Computed values

formula  system  method  remark  result
clean Ru(101̄0)  reaction Hf(NMe2)4 → C8H23HfN4* + H* (by C-H scission; Hf(NMe2)4 = tetrakis(dimethylamido)hafnium) at a full inhibitor layer of aniline (bound by aniline → C6H6N* + ½ H2; 3.3 per nm²), surface cell area 0.92 nm²  rev-vdW-DF2//r2SCAN+rVV10  not checked against measurements; an unconfirmed saddle; crowded by its periodic images; its electronic state is in doubt; r2SCAN+rVV10's magnetism here may be an artefact; the inhibitors move aside, over an unknown barrier  activation barrier (from the adsorbed state) 1.96 eV
TiN (100), bare  reaction [C6H5S]* + Mo(CO)6 → [C6H5S]Mo(CO)5* + CO at a full inhibitor layer of benzenethiol (bound by PhSH → C6H5S* + ½ H2; 2.8 per nm²), surface cell area 1.78 nm²  optB88-vdW//r2SCAN+rVV10  not checked against measurements; an unconfirmed saddle; its electronic state is in doubt  activation barrier (from the adsorbed state) 1.13 eV
amorphous SiO2 with 4.1 Si-CH3 per nm²  reaction Ru(PhEt)(Et-chd) → Ru(PhEt)* + Et-chd (Ru(PhEt)(Et-chd) = (1-ethyl-1,4-cyclohexadiene)(ethylbenzene)ruthenium), 1.45 nm² cell  optB88-vdW//r2SCAN+rVV10  r2SCAN+rVV10 missed its lab check on barriers; a lower path may exist; from a constrained structure, not a true saddle; may include the release of crowding strain; one patch of a glass that a learned potential made; the slab may have a lower form  activation barrier (from the adsorbed state) 2.85 eV; transition-state energy (relative to the separated reactants) 1.85 eV
a-WO₃ with 4.1 OH/nm² (W native oxide model)  reaction O-H* + Mo(PhEt)2 → O-Mo(PhEt)(PhEt·H)* (Mo(PhEt)2 = bis(ethylbenzene)molybdenum), surface cell area 1.46 nm²  optB88-vdW//r2SCAN+rVV10  r2SCAN+rVV10 missed its lab check on barriers; a lower path may exist; a spin crossing wasn't calculated; an electron probably moves on adsorption; one patch of a glass that a learned potential made; the adsorbed molecule is an ion; the path was followed in a higher electronic state  activation barrier (from the adsorbed state) 1.02 eV
amorphous TiO₂ surface with an OH density of 4.1 nm⁻²  reaction Ru(acac)2(CO)2 → Ru(acac)(CO)2* + acac* (Ru(acac)2(CO)2 = bis(acetylacetonato)dicarbonylruthenium), surface cell area 1.46 nm²  optB88-vdW//r2SCAN+rVV10  r2SCAN+rVV10 missed its lab check on barriers; a lower, reacted state exists; one patch of a glass that a learned potential made; the saddle may be that of another motion  activation barrier (from the adsorbed state) 0.62 eV
clean β-Mo₂N-type tetragonal W₂N(001)  reaction Hf(NMe2)4 → C8H23HfN4* + H* (by C-H scission, on the surface's metal atoms; Hf(NMe2)4 = tetrakis(dimethylamido)hafnium), surface cell area 1.46 nm²  r2SCAN+rVV10  this method missed its lab check on barriers; the slab has a lower form  activation barrier (from the adsorbed state) 0.51 eV; transition-state energy (relative to the separated reactants) -4.36 eV
Cu2O(100) with 5.6 bridging OH per nm² (a model of copper's native oxide)  reaction butanal → butanal* (bound by its C and its O, with one of the surface's OH pulled off it and onto the C), 1.43 nm² cell  r2SCAN+rVV10  this method missed its lab check on barriers  activation barrier (from the adsorbed state) 0.78 eV; transition-state energy (relative to the separated reactants) 0.03 eV
(OH + H)/Si(100)-(2×1) (1 OH and 1 H per dimer, all OH on the same side of the row)  reaction Ru(tmm)(CO)3 → Ru(tmm)(CO)2* + CO (Ru(tmm)(CO)3 = tricarbonyl(trimethylenemethane)ruthenium), surface cell area 1.18 nm²  rev-vdW-DF2//r2SCAN+rVV10  r2SCAN+rVV10 missed its lab check on barriers  activation barrier (from the adsorbed state) 1.68 eV; transition-state energy (relative to the separated reactants) 1.17 eV
wurtzite CoO(0001) with 5.7 bridging OH per nm² (a model of cobalt's native oxide)  reaction MoO2Br2 → MoO2Br* + Br* (with one of the surface's O pulled off it and onto the Mo in the product's settled form), 1.40 nm² cell  r2SCAN+rVV10  this method missed its lab check on barriers; a lower path may exist; an unconfirmed saddle; includes a rearrangement of the surface  activation barrier (from the adsorbed state) 1.06 eV
Si₀.₅Ge₀.₅(100) terminated with OH on the Si atom and H on the Ge atom of every dimer, on alternate sides of the row  reaction O-H* + HfCl4 → O-HfCl3* + HCl, surface cell area 1.22 nm²  HSE06-D3(BJ)//r2SCAN+rVV10  r2SCAN+rVV10 missed its lab check on barriers; one random arrangement of the alloy  activation barrier (from the adsorbed state) 0.78 eV; transition-state energy (relative to the separated reactants) -0.59 eV
hydroxylated monoclinic HfO2(-111), with 2.3 terminal OH and 2.3 bridging OH per nm²  reaction C3H9OSi* + H* → C3H10OSi at a full inhibitor layer of (dimethylamino)trimethylsilane (bound by SiMe3(NMe2) + H* → SiC3H9* + C2H7N; 3.1 per nm²), 1.31 nm² cell  ωB97M-V//r2SCAN+rVV10  r2SCAN+rVV10 missed its lab check on layers' densities and losses; a lower path may exist  activation barrier 1.05 eV
clean Co(0001)  reaction C2H3O2* + H2O → AcOH + OH* at a full inhibitor layer of acetic acid (bound by AcOH → C2H3O2* + ½ H2; 6.8 per nm²), surface cell area 1.47 nm²  rev-vdW-DF2//r2SCAN+rVV10  r2SCAN+rVV10 missed its lab check on layers' densities and losses; from a constrained structure, not a true saddle  activation barrier (from the adsorbed state) 0.52 eV; transition-state energy (relative to the separated reactants) -0.02 eV
clean W(110)  reaction C6H9* + H2 → BuCCH + H* at a full inhibitor layer of 1-hexyne (bound by BuCCH → C6H9* + ½ H2; 5.4 per nm²), surface cell area 1.48 nm²  optB88-vdW//r2SCAN+rVV10  r2SCAN+rVV10 missed its lab check on layers' densities and losses; a barrierless path may exist; a higher saddle may lie on the way; a lower path may exist; the saddle may be that of another motion  activation barrier (from the adsorbed state) 0.46 eV; transition-state energy (relative to the separated reactants) 0.44 eV; largest barrier from a minimum on the path itself 1.11 eV
bare cubic TaN(100), distorted  reaction Mo(PhEt)2 → C16H19Mo* + H* (by C-H scission, with the H going to the surface's N; Mo(PhEt)2 = bis(ethylbenzene)molybdenum), surface cell area 1.54 nm²  r2SCAN+rVV10  this method missed its lab check on barriers; a higher saddle may lie on the way; a structure isn't fully relaxed; the adsorbed molecule has a nearly broken bond; the ideal slab's distortion is peculiar to this cell  activation barrier (from the adsorbed state) 0.72 eV
clean Cu(111)  reaction C3H7O* + H2 → iPrOH + H* at a full inhibitor layer of isopropanol (bound by iPrOH → C3H7O* + ½ H2; 3.4 per nm²), surface cell area 1.48 nm²  r2SCAN+rVV10  this method missed its lab check on layers' densities and losses  activation barrier (from the adsorbed state) 0.53 eV; transition-state energy (relative to the separated reactants) 0.46 eV; reaction energy (from the separated reactants to the adsorbed products) -0.32 eV; reaction energy (from the separated reactants to the separated products) 0.31 eV; desorption energy of the gaseous product 0.63 eV
clean Mo(110)  reaction CHO2* + H2 → HCOOH + H* at a full inhibitor layer of HCOOH (bound by HCOOH → CHO2* + ½ H2; 7.2 per nm²), surface cell area 1.54 nm²  rev-vdW-DF2//r2SCAN+rVV10  r2SCAN+rVV10 missed its lab check on layers' densities and losses; a lower path may exist; the saddle may be that of another motion  activation barrier (from the adsorbed state) 1.54 eV; transition-state energy (relative to the separated reactants) 1.44 eV
hydroxylated monoclinic ZrO2(-111), with 4.5 bridging OH per nm², carrying the product of Ru(chd)(CO)3 → Ru(chd)(CO)2* + CO  reaction Ru(chd)(CO)2* + H2 → RuH(CO)2(chd·H)*, surface cell area 1.33 nm²  r2SCAN+rVV10  not checked against measurements; other bonds change too; the adsorbed and transition states count from slightly different forms of the surface; the reference surface relaxed to a lower form; the saddle may be that of another motion  activation barrier (from the adsorbed state) 0.86 eV
amorphous Al₂O₃ surface with an OH density of 7.2 nm⁻²  reaction C7H5O2* + H* → PhCOOH at a full inhibitor layer of benzoic acid (bound by PhCOOH + OH* → C7H5O2* + H2O; 4.5 per nm²), surface cell area 1.11 nm²  ωB97M-V//r2SCAN+rVV10  r2SCAN+rVV10 missed its lab check on layers' densities and losses; one patch of a glass that a learned potential made; the saddle may be that of another motion; the slab has a lower form  activation barrier 1.18 eV
clean Rh(111)  reaction MoOCl4 → MoCl4* + O*, surface cell area 0.99 nm²  optB88-vdW//r2SCAN+rVV10  r2SCAN+rVV10 missed its lab check on barriers; a lower path may exist; a lower, reacted state exists; its electronic state is in doubt; r2SCAN+rVV10's magnetism here may be an artefact  activation barrier (from the adsorbed state) 0.87 eV
model native oxide of Mo: a-MoO₃, 4.1 OH nm⁻²  reaction Hf(MeCp)2Me2 → HfC13H17* + CH3* (Hf(MeCp)2Me2 = dimethylbis(methylcyclopentadienyl)hafnium), surface cell area 1.46 nm²  r2SCAN+rVV10  this method missed its lab check on barriers; a higher saddle may lie on the way; a spin crossing wasn't calculated; its electronic state is in doubt; one patch of a glass that a learned potential made; the path was followed in a higher electronic state  activation barrier (from the adsorbed state) 0.72 eV; transition-state energy (relative to the separated reactants) -0.27 eV
clean C54-TiSi₂(001)  reaction Ru(PhEt)(Et-chd) → Ru(PhEt)* + Et-chd* (with further changes of bonds; Ru(PhEt)(Et-chd) = (1-ethyl-1,4-cyclohexadiene)(ethylbenzene)ruthenium), surface cell area 1.57 nm²  RPBE//r2SCAN+rVV10  r2SCAN+rVV10 missed its lab check on barriers; a higher saddle may lie on the way; crowded by its periodic images; other bonds change too; the adsorbed molecule has a nearly broken bond; the saddle may be that of another motion; the slab has a lower form  activation barrier (from the adsorbed state) 1.51 eV